Relaxed structures from a DFT study of Pd on Si's site at the 90° Shockley partial in Si (Fd-3m)

They can include metastable forms and reference structures, such as a clean host or a free molecule. Learned potentials proposed many of the starting structures, and made any amorphous part.

The defect in the dipole's cell (PdSi575, charge +2), relaxed in r2SCAN:
576
Lattice="18.8602 -18.9094 0.0129 21.0645 18.9094 -0.0214 0 0 15.3992" pbc="T T T"
Si 19.637 -16.147 0.03
Si 21.831 -15.347 0.026
Si 15.06 -12.999 0.023
Si 21.736 -12.986 0.017
Si 17.284 -12.205 0.022
Si 23.925 -12.156 0.011
Si 10.549 -9.87 0.022
Si 17.256 -9.837 0.015
Si 23.902 -9.811 0.004
Si 19.482 -9.052 0.01
Si 19.518 -6.688 0.008
Si 8.262 -5.887 0.015
Si 15.068 -5.897 0.005
Si 21.746 -5.9 0.001
Si 28.355 -5.9 -0.002
Si 34.779 -3.604 0.014
Si 8.186 -3.513 0.004
Si 15.168 -3.529 0.003
Si 21.858 -3.537 0
Si 3.682 -2.76 0.029
Si 17.441 -2.755 0
Si 17.744 -0.403 0.009
Si 36.637 -0.416 0.024
Si 1.082 0.398 0.046
Si 34.374 0.351 0.031
Si 20.266 2.75 0.001
Si 33.994 2.706 0.036
Si 7.34 2.79 0.005
Si 13.745 2.896 0.014
Si 29.345 3.404 0.048
Si 22.516 3.541 -0.001
Si 36.212 3.544 0.017
Si 15.954 3.609 0.002
Si 29.371 5.809 0.025
Si 16.015 5.947 0.005
Si 22.623 5.902 0.002
Si 31.61 6.637 0.01
Si 18.227 6.713 0
Si 24.868 6.673 0.005
Si 24.898 9.042 0.005
Si 18.249 9.062 0.006
Si 13.843 9.845 0.018
Si 20.458 9.849 0
Si 27.133 9.821 0.017
Si 13.811 12.184 0.049
Si 20.422 12.208 0.004
Si 27.107 12.199 0.007
Si 16.008 12.965 0.004
Si 22.635 12.992 0.002
Si 22.534 15.354 0.005
Si 18.089 16.138 0.011
Si 30.581 -2.648 0.054
Si 3.346 -0.4 0.092
Si 7.63 0.427 0.078
Si 13.35 0.614 0.261
Pd 31.361 -0.442 0.587
Si 11.136 0.616 1.256
Si 11.719 -3.427 1.808
Si 23.34 0.386 1.845
Si 10.578 2.868 1.759
Si 18.417 -12.985 1.944
Si 25.024 -12.955 1.922
Si 13.9 -12.247 1.949
Si 20.628 -12.197 1.939
Si 13.893 -9.857 1.935
Si 20.595 -9.837 1.932
Si 27.189 -9.808 1.899
Si 16.132 -9.059 1.942
Si 29.407 -9.075 1.914
Si 9.433 -9.045 1.947
Si 22.805 -9.04 1.929
Si 16.166 -6.682 1.941
Si 22.838 -6.687 1.924
Si 29.4 -6.75 1.915
Si 9.437 -6.64 1.935
Si 18.412 -5.904 1.933
Si 25.055 -5.906 1.913
Si 11.687 -5.826 1.872
Si 25.153 -3.556 1.911
Si 18.521 -3.538 1.936
Si 27.375 -2.796 1.929
Si 14.056 -2.701 1.907
Si 20.772 -2.749 1.92
Si 27.759 -0.464 1.851
Si 21.062 -0.397 1.904
Si 37.699 0.407 1.937
Si 23.632 2.738 1.911
Si 4.076 2.761 1.941
Si 16.968 2.759 1.931
Si 19.195 3.546 1.926
Si 25.926 3.481 1.906
Si 6.23 3.609 1.908
Si 12.712 3.733 1.917
Si 32.728 5.812 1.937
Si 19.3 5.904 1.926
Si 25.996 5.86 1.917
Si 12.734 6.041 1.926
Si 14.948 6.749 1.928
Si 21.525 6.696 1.924
Si 8.344 6.775 1.858
Si 28.272 9.02 1.94
Si 14.948 9.08 1.937
Si 21.559 9.058 1.928
Si 23.785 9.842 1.927
Si 17.152 9.854 1.928
Si 17.113 12.2 1.932
Si 23.759 12.209 1.93
Si 19.31 12.991 1.929
Si 25.983 13.004 1.932
Si 19.204 15.345 1.93
Si 21.396 16.144 1.927
Si 21.073 18.504 1.937
Si 16.315 -16.141 1.956
Si 18.522 -15.344 1.954
Si 31.57 -5.918 1.977
Si 31.53 -3.555 2.015
Si 4.835 -3.538 1.957
Si 33.742 -2.852 1.978
Si 7.059 -2.709 1.962
Si 33.319 -0.559 1.956
Si 14.529 -0.372 2.007
Si 4.478 0.412 2.01
Si 16.747 0.402 1.955
Si 30.444 2.596 2.005
Si 32.752 3.405 1.953
Si 28.258 6.617 1.958
Si 6.79 -0.343 2.112
Si 30.01 0.238 2.368
Si 11.233 -0.342 3.463
Si 26.59 0.351 3.724
Si 9.471 3.685 3.694
Si 26.09 -9.065 3.832
Si 26.095 -6.737 3.841
Si 12.792 -6.631 3.828
Si 28.311 -6.032 3.843
Si 21.748 -5.9 3.846
Si 28.336 -3.726 3.849
Si 21.858 -3.541 3.84
Si 24.087 -2.756 3.829
Si 10.66 -2.65 3.756
Si 24.348 -0.404 3.79
Si 36.632 -0.406 3.85
Si 34.364 0.384 3.819
Si 13.685 2.784 3.824
Si 20.277 2.751 3.847
Si 22.528 3.538 3.833
Si 15.901 3.557 3.85
Si 22.634 5.904 3.842
Si 9.449 6.011 3.761
Si 18.209 6.69 3.847
Si 24.881 6.679 3.837
Si 11.643 6.781 3.844
Si 18.238 9.043 3.849
Si 11.636 9.103 3.847
Si 24.915 9.056 3.846
Si 19.642 -16.144 3.88
Si 21.834 -15.344 3.876
Si 15.07 -12.995 3.87
Si 21.73 -12.989 3.865
Si 17.293 -12.204 3.869
Si 23.926 -12.193 3.856
Si 10.547 -9.87 3.87
Si 17.264 -9.839 3.862
Si 23.889 -9.847 3.852
Si 19.488 -9.055 3.857
Si 12.775 -9.03 3.852
Si 19.523 -6.692 3.853
Si 15.052 -5.869 3.863
Si 8.325 -5.807 3.868
Si 34.815 -3.613 3.901
Si 15.127 -3.491 3.868
Si 8.312 -3.392 3.859
Si 3.659 -2.768 3.872
Si 17.42 -2.741 3.86
Si 3.331 -0.407 3.88
Si 17.726 -0.39 3.914
Si 1.096 0.404 3.863
Si 13.43 0.426 3.899
Si 19.998 0.397 3.857
Si 27.01 2.683 3.859
Si 34.004 2.733 3.865
Si 7.296 2.893 3.859
Si 36.225 3.551 3.857
Si 29.37 5.796 3.904
Si 15.992 5.912 3.851
Si 31.61 6.636 3.864
Si 20.448 9.838 3.852
Si 13.846 9.854 3.854
Si 27.154 9.854 3.855
Si 13.823 12.188 3.871
Si 20.415 12.197 3.854
Si 27.15 12.248 3.851
Si 16.023 12.958 3.87
Si 22.625 12.984 3.852
Si 22.518 15.344 3.851
Si 18.111 16.148 3.858
Si 30.465 -2.846 4.009
Si 29.351 3.381 3.957
Si 7.701 0.602 4.128
Si 29.925 -0.609 4.597
Si 9.905 0.606 5.126
Si 27.699 -0.61 5.527
Si 10.445 2.851 5.627
Si 11.709 -3.435 5.741
Si 23.322 0.401 5.733
Si 12.659 3.586 5.75
Si 8.357 6.749 5.711
Si 16.305 -16.146 5.809
Si 18.515 -15.352 5.807
Si 18.412 -12.991 5.798
Si 25.021 -12.944 5.796
Si 13.941 -12.2 5.794
Si 20.622 -12.206 5.792
Si 13.914 -9.826 5.777
Si 20.586 -9.847 5.786
Si 27.193 -9.826 5.754
Si 22.794 -9.058 5.775
Si 29.401 -9.06 5.785
Si 9.43 -9.048 5.795
Si 16.149 -9.044 5.784
Si 16.18 -6.676 5.778
Si 22.816 -6.709 5.775
Si 29.399 -6.739 5.789
Si 9.434 -6.648 5.791
Si 31.605 -5.991 5.827
Si 18.424 -5.902 5.776
Si 25.027 -5.94 5.764
Si 11.68 -5.832 5.766
Si 4.819 -3.554 5.788
Si 25.091 -3.604 5.765
Si 18.534 -3.541 5.773
Si 27.299 -2.893 5.751
Si 33.714 -2.789 5.803
Si 7.03 -2.71 5.776
Si 14.017 -2.694 5.816
Si 20.784 -2.748 5.765
Si 21.078 -0.397 5.769
Si 33.454 -0.424 5.786
Si 4.315 0.405 5.834
Si 16.589 0.409 5.838
Si 37.735 0.407 5.763
Si 4.077 2.772 5.79
Si 16.955 2.754 5.778
Si 23.611 2.753 5.765
Si 19.19 3.539 5.767
Si 25.886 3.52 5.759
Si 32.864 3.521 5.81
Si 6.238 3.628 5.803
Si 12.702 5.933 5.755
Si 19.298 5.901 5.772
Si 25.979 5.888 5.77
Si 32.785 5.891 5.789
Si 14.912 6.709 5.77
Si 21.526 6.686 5.768
Si 28.236 6.651 5.797
Si 21.559 9.05 5.774
Si 28.263 9.04 5.783
Si 14.931 9.053 5.778
Si 17.146 9.816 5.776
Si 23.785 9.831 5.772
Si 17.122 12.158 5.779
Si 23.754 12.198 5.773
Si 19.31 12.986 5.779
Si 25.977 12.989 5.775
Si 19.217 15.345 5.781
Si 21.41 16.145 5.782
Si 21.124 18.511 5.778
Si 31.584 -3.67 5.873
Si 6.525 -0.376 5.889
Si 14.267 -0.333 5.944
Si 30.646 2.678 5.892
Si 31.271 0.382 6.2
Si 9.811 -0.375 7.314
Si 26.743 0.339 7.51
Si 10.408 -2.682 7.599
Si 24.436 -0.405 7.62
Si 9.465 3.674 7.587
Si 9.44 5.996 7.638
Si 19.641 -16.148 7.734
Si 21.833 -15.349 7.728
Si 15.068 -12.992 7.725
Si 21.735 -12.988 7.718
Si 17.29 -12.2 7.724
Si 23.923 -12.161 7.712
Si 10.548 -9.863 7.723
Si 17.259 -9.833 7.715
Si 23.897 -9.817 7.705
Si 12.783 -9.051 7.703
Si 19.484 -9.051 7.71
Si 26.106 -9.037 7.678
Si 12.813 -6.666 7.678
Si 19.516 -6.687 7.708
Si 26.127 -6.697 7.689
Si 8.261 -5.886 7.715
Si 15.068 -5.894 7.705
Si 21.743 -5.9 7.699
Si 28.34 -5.93 7.707
Si 28.384 -3.585 7.711
Si 34.811 -3.632 7.699
Si 8.184 -3.513 7.704
Si 15.168 -3.527 7.702
Si 21.85 -3.538 7.698
Si 3.685 -2.762 7.731
Si 17.441 -2.753 7.697
Si 24.082 -2.75 7.683
Si 17.744 -0.402 7.703
Si 36.731 -0.408 7.703
Si 19.985 0.399 7.676
Si 34.523 0.373 7.681
Si 27.022 2.696 7.656
Si 34.016 2.709 7.738
Si 7.338 2.788 7.705
Si 20.265 2.751 7.696
Si 13.745 2.897 7.712
Si 29.33 3.439 7.735
Si 22.514 3.542 7.69
Si 15.953 3.613 7.699
Si 36.227 3.552 7.723
Si 29.361 5.832 7.717
Si 22.622 5.903 7.698
Si 16.013 5.952 7.7
Si 31.607 6.647 7.709
Si 11.646 6.74 7.676
Si 18.228 6.71 7.699
Si 24.867 6.675 7.697
Si 24.896 9.043 7.702
Si 11.643 9.061 7.681
Si 18.25 9.057 7.705
Si 13.851 9.825 7.712
Si 20.459 9.846 7.7
Si 27.133 9.82 7.712
Si 13.83 12.155 7.739
Si 20.425 12.205 7.704
Si 27.106 12.198 7.705
Si 16.025 12.941 7.694
Si 22.637 12.99 7.703
Si 22.537 15.351 7.707
Si 18.11 16.135 7.705
Si 30.598 -2.851 7.827
Si 3.354 -0.401 7.799
Si 1.095 0.398 7.761
Si 7.626 0.425 7.78
Si 13.352 0.614 7.96
Si 31.153 -0.616 8.355
Si 11.137 0.615 8.955
Si 33.33 -0.61 9.425
Si 11.72 -3.426 9.508
Si 27.577 -0.425 9.538
Si 23.306 0.394 9.545
Si 10.579 2.866 9.459
Si 18.416 -12.987 9.646
Si 25.021 -12.961 9.623
Si 13.891 -12.255 9.647
Si 20.626 -12.199 9.64
Si 13.889 -9.862 9.635
Si 20.592 -9.84 9.633
Si 27.184 -9.822 9.6
Si 16.128 -9.062 9.642
Si 29.404 -9.099 9.615
Si 9.431 -9.043 9.649
Si 22.802 -9.043 9.629
Si 29.397 -6.781 9.616
Si 16.164 -6.685 9.641
Si 22.83 -6.69 9.624
Si 9.436 -6.639 9.636
Si 18.409 -5.906 9.633
Si 25.045 -5.909 9.612
Si 11.687 -5.825 9.573
Si 25.134 -3.556 9.611
Si 18.515 -3.54 9.635
Si 33.748 -2.9 9.64
Si 27.348 -2.785 9.63
Si 14.057 -2.7 9.607
Si 20.764 -2.75 9.619
Si 21.041 -0.396 9.602
Si 23.619 2.743 9.608
Si 4.074 2.758 9.644
Si 16.969 2.762 9.63
Si 32.727 3.385 9.645
Si 19.197 3.545 9.626
Si 25.909 3.495 9.601
Si 6.229 3.605 9.609
Si 12.714 3.731 9.617
Si 32.716 5.8 9.63
Si 19.3 5.904 9.627
Si 25.988 5.87 9.615
Si 12.735 6.038 9.626
Si 14.95 6.744 9.629
Si 21.526 6.694 9.624
Si 8.341 6.765 9.559
Si 28.268 9.026 9.64
Si 14.952 9.073 9.64
Si 21.559 9.057 9.629
Si 17.156 9.848 9.629
Si 23.785 9.84 9.628
Si 17.118 12.192 9.633
Si 23.758 12.207 9.632
Si 19.313 12.988 9.63
Si 25.983 13.001 9.633
Si 19.209 15.341 9.631
Si 21.4 16.141 9.63
Si 16.318 -16.146 9.661
Si 18.524 -15.347 9.658
Si 31.595 -6.025 9.697
Si 31.576 -3.707 9.744
Si 4.834 -3.54 9.66
Si 7.059 -2.71 9.664
Si 14.534 -0.371 9.707
Si 4.475 0.41 9.72
Si 16.753 0.404 9.654
Si 37.706 0.403 9.655
Si 30.373 2.654 9.718
Si 28.249 6.627 9.657
Si 21.078 18.501 9.651
Si 6.789 -0.344 9.817
Si 29.767 0.353 9.928
Si 11.236 -0.342 11.163
Si 34.234 0.331 11.446
Si 26.495 0.377 11.439
Si 9.471 3.682 11.395
Si 26.084 -9.074 11.53
Si 26.084 -6.747 11.537
Si 12.791 -6.634 11.528
Si 28.299 -6.049 11.533
Si 21.74 -5.904 11.547
Si 28.317 -3.745 11.533
Si 21.844 -3.546 11.541
Si 24.068 -2.756 11.529
Si 10.661 -2.649 11.456
Si 24.284 -0.4 11.503
Si 36.549 -0.418 11.523
Si 33.973 2.696 11.548
Si 13.687 2.784 11.525
Si 22.528 3.538 11.539
Si 22.634 5.903 11.546
Si 9.449 6.007 11.462
Si 24.88 6.679 11.543
Si 11.643 6.774 11.546
Si 24.914 9.056 11.549
Si 19.639 -16.148 11.584
Si 21.831 -15.347 11.579
Si 15.055 -13.014 11.568
Si 21.727 -12.993 11.566
Si 17.28 -12.216 11.568
Si 23.923 -12.198 11.557
Si 10.545 -9.876 11.569
Si 23.884 -9.853 11.551
Si 17.256 -9.849 11.562
Si 19.482 -9.061 11.557
Si 12.772 -9.035 11.552
Si 19.517 -6.698 11.553
Si 15.051 -5.871 11.564
Si 8.325 -5.807 11.57
Si 34.811 -3.612 11.59
Si 15.127 -3.492 11.569
Si 8.312 -3.392 11.56
Si 3.656 -2.77 11.576
Si 17.419 -2.741 11.562
Si 3.322 -0.409 11.591
Si 17.728 -0.389 11.619
Si 1.083 0.399 11.582
Si 13.434 0.426 11.599
Si 20.001 0.396 11.568
Si 20.277 2.75 11.55
Si 26.976 2.7 11.559
Si 7.297 2.891 11.56
Si 36.2 3.528 11.552
Si 15.903 3.557 11.551
Si 29.352 5.814 11.613
Si 15.993 5.911 11.556
Si 31.602 6.628 11.562
Si 18.209 6.691 11.551
Si 18.237 9.045 11.555
Si 11.637 9.094 11.55
Si 13.854 9.826 11.572
Si 20.448 9.838 11.554
Si 27.154 9.853 11.559
Si 13.836 12.151 11.601
Si 20.413 12.197 11.558
Si 27.15 12.246 11.553
Si 16.02 12.957 11.566
Si 22.623 12.983 11.555
Si 22.514 15.343 11.556
Si 18.105 16.147 11.553
Si 30.458 -2.9 11.657
Si 29.309 3.413 11.67
Si 7.704 0.601 11.829
Si 29.855 -0.656 12.06
Si 9.909 0.605 12.826
Si 27.688 -0.617 13.163
Si 10.447 2.851 13.328
Si 11.71 -3.436 13.441
Si 27.286 -2.894 13.43
Si 8.356 6.75 13.411
Si 16.285 -16.156 13.504
Si 18.5 -15.361 13.505
Si 18.404 -12.998 13.496
Si 25.021 -12.944 13.496
Si 13.922 -12.224 13.491
Si 20.616 -12.211 13.491
Si 20.582 -9.851 13.485
Si 13.904 -9.842 13.475
Si 27.192 -9.826 13.453
Si 9.43 -9.052 13.495
Si 16.14 -9.055 13.484
Si 22.791 -9.061 13.475
Si 29.399 -9.061 13.483
Si 16.175 -6.684 13.478
Si 22.813 -6.712 13.474
Si 29.393 -6.738 13.483
Si 9.435 -6.65 13.491
Si 31.591 -5.979 13.53
Si 18.42 -5.907 13.477
Si 25.023 -5.941 13.46
Si 11.681 -5.833 13.466
Si 4.819 -3.555 13.49
Si 25.081 -3.606 13.457
Si 18.532 -3.544 13.475
Si 20.782 -2.751 13.471
Si 33.692 -2.801 13.487
Si 7.03 -2.711 13.477
Si 14.017 -2.695 13.517
Si 33.348 -0.455 13.476
Si 21.078 -0.399 13.487
Si 4.319 0.406 13.535
Si 16.59 0.409 13.541
Si 23.323 0.399 13.468
Si 37.645 0.388 13.463
Si 4.078 2.771 13.49
Si 16.956 2.753 13.48
Si 23.609 2.751 13.475
Si 19.191 3.539 13.471
Si 25.883 3.519 13.477
Si 32.825 3.467 13.5
Si 6.238 3.628 13.503
Si 12.66 3.586 13.451
Si 12.703 5.932 13.459
Si 19.299 5.901 13.475
Si 25.979 5.886 13.479
Si 32.762 5.853 13.484
Si 14.914 6.703 13.48
Si 21.527 6.686 13.471
Si 28.235 6.652 13.513
Si 14.933 9.046 13.496
Si 21.559 9.05 13.476
Si 28.262 9.04 13.491
Si 17.142 9.826 13.48
Si 23.785 9.83 13.475
Si 17.111 12.173 13.487
Si 23.754 12.198 13.475
Si 19.303 12.991 13.481
Si 25.977 12.988 13.476
Si 19.202 15.351 13.484
Si 21.398 16.146 13.484
Si 21.068 18.508 13.482
Si 31.547 -3.649 13.567
Si 6.528 -0.376 13.59
Si 14.268 -0.333 13.645
Si 30.59 2.614 13.58
Si 31.1 0.249 13.733
Si 9.814 -0.375 15.012
Si 26.842 0.311 15.227
Si 10.409 -2.683 15.299
Si 24.496 -0.412 15.331
Si 9.466 3.677 15.286
Si 9.44 6 15.339
Si 12.783 -9.055 15.402
Si 26.112 -9.023 15.376
Si 12.813 -6.669 15.377
Si 26.138 -6.678 15.385
Si 28.413 -3.541 15.382
Si 24.095 -2.751 15.386
Si 19.984 0.397 15.387
Si 27.038 2.676 15.362
Si 11.645 6.746 15.377
Si 11.64 9.07 15.382
